Formula & System & Theory & Remark & Result \\
\hline
dried amorphous SiO2, with strained, exposed Si and 1.4 free OH per nm² & surface O atom (bonded to Si, and to C of the adsorbate; 0.2 Å below the adsorbate-free surface's top heavy atom) beside reacted MeCHO (inserted into a surface Si-O bond), coverage 0.69 per nm² & PBEsol ΔSCF on r²SCAN+rVV10 geometries & its lab check passed, but had no case like this; one small patch, and a learned potential made the glass; the surface is metastable, as it has a lower form; other products may be lower & BE(O 1s) relative to E$_{vac}$ of the surface prior to adsorption (single-line experimental calibration) 538.20 eV; E$_{B}$(O 1s) − E$_{B}$(substrate O 1s) 0.02 eV \\
pristine α-Al$_{2}$O$_{3}$(0001) & surface O atom (bonded to 3 Al, and to Nb of the adsorbate; 0.1 Å below the adsorbate-free surface's top heavy atom; O-Al 1.81 to 1.99 Å, O-adsorbate Nb 2.23 Å) beside reacted NbCl5 (split into Cl4Nb (on Al and O) and Cl (on Al)), adsorbed at a surface density of 0.73 × 10¹⁴ per cm² & HSE06 ΔSCF on r²SCAN+rVV10 geometries & its lab check passed, but had no case like this; other products may be lower & BE(O 1s) relative to E$_{vac}$ of the surface prior to adsorption (single-line experimental calibration) 536.20 eV; E$_{B}$(O 1s) − E$_{B}$(substrate O 1s) 0.96 eV \\
bare (0001)-oriented ruthenium surface & O atom (in C3NiO3; bonded to C; O-C 1.14 Å) of the adsorbed product of the step Ni(CO)4 → Ni(CO)3* + CO*, adsorbed at a surface density of 0.99 × 10¹⁴ per cm² & PBEsol ΔSCF on r²SCAN+rVV10 geometries & its lab check passed, but had no case like this; the product may have lower forms & O 1s binding energy (referenced to the Fermi level, calibrated to one measured line) 532.37 eV \\
hydroxylated ($\bar{1}$11) surface of monoclinic HfO$_{2}$ with 2.3 terminal and 2.3 bridging OH groups per nm² & surface O atom (bonded to 2 H and Hf; donating an H bond to O; 0.4 Å above the adsorbate-free surface's top heavy atom) beside intact adsorbed hexafluoroacetylacetone (enol), adsorbed at a surface density of 0.76 × 10¹⁴ per cm² & PBEsol ΔSCF on r²SCAN+rVV10 geometries & its lab check passed, but had no case like this; at best metastable, as a reacted form is lower; a bond of the surface opens & BE(O 1s) relative to E$_{vac}$ of the surface prior to adsorption (single-line experimental calibration) 538.43 eV; E$_{B}$(O 1s) − E$_{B}$(substrate O 1s) 3.08 eV \\
O(2×1)/Mo(110) with threefold-hollow adsorption at θ_O = 0.5 & O atom (bonded to C, and to 2 Mo of the surface) of intact adsorbed CO2, adsorbed at a surface density of 0.89 × 10¹⁴ per cm² & RPBE ΔSCF on r²SCAN+rVV10 geometries & - & O 1s binding energy (referenced to the Fermi level, calibrated to one measured line) 531.17 eV \\
orthorhombic Hf0.5Zr0.5O2 between W(001) electrodes with 6.0 more O per nm² & O atom (bonded to 2 Hf at 2.02 to 2.17 Å and 1 W at 2.07 Å; 2.5 Å from the defect's centre; 1.9 Å into the orthorhombic Hf0.5Zr0.5O2 from the electrode's outer plane that the polarization points away from) at interstitial O (in the electrode's outer plane that the polarization points away from) in a stack & PBEsol ΔSCF on r²SCAN geometries & atoms' shifts narrowly missed their lab check; one small model of the interface; the stack has a lower, rebuilt form; the oxide's binding energies are probably too high & O 1s binding energy relative to the Fermi level, calibrated to one measured line 530.17 eV \\
hydroxylated monoclinic ZrO2(001), with 7.5 bridging OH per nm² & surface O atom (bonded to 2 Zr, and to Mo of the adsorbate; 0.9 Å below the adsorbate-free surface's top heavy atom) beside the adsorbed product of the step O-H* + MoO2Cl2 → O-MoO2Cl* + HCl, coverage 0.93 per nm² & HSE06 ΔSCF on r²SCAN+rVV10 geometries & its lab check passed, but had no case like this; the product may have lower forms & BE(O 1s) relative to E$_{vac}$ of the surface prior to adsorption (single-line experimental calibration) 534.58 eV; E$_{B}$(O 1s) − E$_{B}$(substrate O 1s) -0.46 eV \\
(111) surface of TiN with a full oxygen overlayer where the next nitrogen layer would lie and hydrogen on every third oxygen atom & O atom (bonded to 3 Ti of the surface) of reacted O3 (split into O (on Ti) and O2 (on Ti)), adsorbed at a surface density of 1.08 × 10¹⁴ per cm² & RPBE ΔSCF on r²SCAN+rVV10 geometries & its lab check passed, but had no case like this; an idealized termination; other products may be lower & O 1s binding energy (referenced to the Fermi level, calibrated to one measured line) 530.50 eV \\
bare W(110) & O atom (bonded to C and Hf, and to W of the surface; one of 3 alike) of intact adsorbed Hf(OMe)4, coverage 0.88 per nm² & RPBE ΔSCF on r²SCAN+rVV10 geometries & its lab check passed, but had no case like this & O 1s binding energy (referenced to the Fermi level, calibrated to one measured line) 531.70 eV \\
bare (111)-oriented iridium surface & O atom (bonded to 3 Ir of the surface) of reacted O3 (split into O2 (on Ir) and O (on Ir)), adsorbed at a surface density of 0.98 × 10¹⁴ per cm² & PBEsol ΔSCF on r²SCAN+rVV10 geometries & other products may be lower & O 1s binding energy (referenced to the Fermi level, calibrated to one measured line) 530.52 eV \\
clean (10$\bar{1}$0) surface of GaN & O atom (in ClMoO2; bonded to Mo) of the adsorbed product of the step MoO2Cl2 → MoO2Cl* + Cl*, adsorbed at a surface density of 1.01 × 10¹⁴ per cm² & HSE06 ΔSCF on r²SCAN+rVV10 geometries & its lab check passed, but had no case like this; the product may have lower forms; less sure, as electrons probably drifted into a level that the hole pulls down & BE(O 1s) relative to E$_{vac}$ of the surface prior to adsorption (single-line experimental calibration) 536.17 eV \\
amorphous InGaZnO4 with 6.9 OH per nm² & surface O atom (bonded to Ga, and to Si of the adsorbate; 0.6 Å below the adsorbate-free surface's top heavy atom) beside the adsorbed product of the step O-H* + Si(OEt)4 → O-Si(OEt)3* + EtOH, coverage 0.86 per nm² & r²SCAN ΔSCF on r²SCAN+rVV10 geometries & its lab check passed, but had no case like this; one small patch, and a learned potential made the glass; the surface is metastable, as it has a lower form; the product may have lower forms & BE(O 1s) relative to E$_{vac}$ of the surface prior to adsorption (single-line experimental calibration) 535.86 eV; E$_{B}$(O 1s) − E$_{B}$(substrate O 1s) 1.31 eV; O 1s initial-state shift vs. the substrate line 0.15 eV; core-hole screening contribution to the O 1s BE shift relative to the substrate signal 1.16 eV \\
monoclinic HfO2(010) between TiN(001) electrodes with 3.7 more O per nm² & O atom (bonded to 2 Hf at 2.08 to 2.14 Å and 1 Ti at 2.08 Å; 2.5 Å from the defect's centre; 2.0 Å into the monoclinic HfO2(010) from the electrode's outer plane) at an O vacancy (2.0 Å into the monoclinic HfO2(010) from the electrode's outer plane) in a stack & r²SCAN ΔSCF & atoms' shifts narrowly missed their lab check; one small model of the interface; a lower structure may be missing; the oxide's binding energies are probably too high & O 1s binding energy relative to the Fermi level, calibrated to one measured line 530.44 eV \\
hydroxylated hexagonal La$_{2}$O$_{3}$(0001) (10.0 OH/nm²) & O atom (in CH3O3S; bonded to S, and to 2 La of the surface; accepting an H bond from O) of the adsorbed product of the step OH* + MeSO3H → O3SMe* + H2O, adsorbed at a surface density of 0.83 × 10¹⁴ per cm² & PBEsol ΔSCF on r²SCAN+rVV10 geometries & its lab check passed, but had no case like this; one of several forms of this termination; the surface is metastable, as it has a lower form; the product may have lower forms; a little less sure, as it converged slowly & BE(O 1s) relative to E$_{vac}$ of the surface prior to adsorption (single-line experimental calibration) 536.12 eV \\
clean (100) surface of MgO & surface O atom (bonded to 5 Mg, and to C of the adsorbate; 0.1 Å above the adsorbate-free surface's top heavy atom) beside intact adsorbed CF2, adsorbed at a surface density of 0.71 × 10¹⁴ per cm² & PBEsol ΔSCF on r²SCAN+rVV10 geometries & its lab check passed, but had no case like this; at best metastable, as a reacted form is lower & BE(O 1s) relative to E$_{vac}$ of the surface prior to adsorption (single-line experimental calibration) 536.45 eV; E$_{B}$(O 1s) − E$_{B}$(substrate O 1s) 2.41 eV \\
(0001) face of wurtzite-structure ZnO after hydroxylation, carrying 5.6 OH bridges per nm² & surface O atom (bonded to H and 2 Zn; accepting an H bond from O; 0.1 Å above the adsorbate-free surface's top heavy atom) beside reacted HF (split into F (on Zn) and H (on O)), adsorbed at a surface density of 0.92 × 10¹⁴ per cm² & HSE06 ΔSCF on r²SCAN+rVV10 geometries & its lab check passed, but had no case like this; the slab has an unscreened polarization field; the slab's own field lowers the top's lines by roughly 0.2 eV against the substrate's; other products may be lower & BE(O 1s) relative to E$_{vac}$ of the surface prior to adsorption (single-line experimental calibration) 534.66 eV; E$_{B}$(O 1s) − E$_{B}$(substrate O 1s) 1.55 eV \\
clean (110) surface of RuAl & O atom (bonded to C and Al, and to Al of the surface) of intact adsorbed AlMe2(OiPr), adsorbed at a surface density of 1.00 × 10¹⁴ per cm² & r²SCAN ΔSCF on r²SCAN+rVV10 geometries & its lab check passed, but had no case like this; at best metastable, as a reacted form is lower & O 1s binding energy (referenced to the Fermi level, calibrated to one measured line) 531.53 eV \\
structural model 2 of SiO$_{2}$ on (110)-oriented Si & mean line of the regular O atoms inside the amorphous SiO2 in a stack & PBEsol ΔSCF on HSE06 geometries & one small model of the interface & XPS binding energy of O 1s from the silicon valence-band edge, calibrated to a single measured peak 532.66 eV \\
bare NiAl(110) & O atom (in Cl3MoO; bonded to Mo, and to Al of the surface) of reacted MoOCl4 (split into Cl3MoO (on Al and Ni) and Cl (on Al and Ni)), coverage 1.08 per nm² & r²SCAN ΔSCF on r²SCAN+rVV10 geometries & its lab check passed, but had no case like this; other products may be lower & O 1s binding energy (referenced to the Fermi level, calibrated to one measured line) 530.16 eV \\
SiO$_{2}$ on strained Si$_{0.5}$Ge$_{0.5}$(001) lattice-matched in plane to Si & mean line of the regular O atoms inside the amorphous SiO2 in a stack & HSE06 ΔSCF & one small model of the interface; the alloy is an ordered stand-in & O 1s core-level energy below the Si$_{0.5}$Ge$_{0.5}$ valence band maximum, with one-point calibration to experiment 532.85 eV \\
fluorinated anatase TiO2(001), with 4.7 terminal F per nm² & surface O atom (bonded to 3 Ti; 1.9 Å below the surface's top heavy atom; one of 9 alike) & PBEsol ΔSCF on r²SCAN+rVV10 geometries & its lab check passed, but had no case like this; the real surface's full reconstruction is left out & O 1s binding energy (referenced to the vacuum level, calibrated to one measured line) 536.67 eV; E$_{B}$(O 1s) − E$_{B}$(substrate O 1s) 0.06 eV \\
amorphous Al$_{2}$O$_{3}$/amorphous InGaZnO$_{4}$ heterostructure & mean line of the regular O atoms inside the amorphous Al2O3 in a stack & r²SCAN ΔSCF on HSE06 geometries & one small model of the interface; the band offset between the layers probably has the wrong sign & E$_{CL}$(O 1s) − E$_{VBM}$(a-InGaZnO$_{4}$) on a binding-energy scale calibrated to one measured line 529.12 eV \\
bare bixbyite In2O3(111) & - & HSE06 ΔSCF on r²SCAN+rVV10 geometries & - & BE(O 1s) relative to E$_{vac}$ for interior atoms ~4 Å beneath the surface (single-line experimental calibration) 534.90 eV \\
TaN(001)/amorphous Al$_{2}$O$_{3}$/TaN(001) with an excess of 4.8 O atoms nm⁻² & O atom (bonded to 4 Al at 1.87 to 2.01 Å; 3.8 Å into the amorphous Al2O3 from the electrode's outer plane) in a stack & LAK ΔSCF on r²SCAN geometries & atoms' shifts narrowly missed their lab check; one small model of the interface; the stack has a lower, rebuilt form; the oxide's binding energies are probably too high & O 1s binding energy relative to the Fermi level, calibrated to one measured line 533.56 eV \\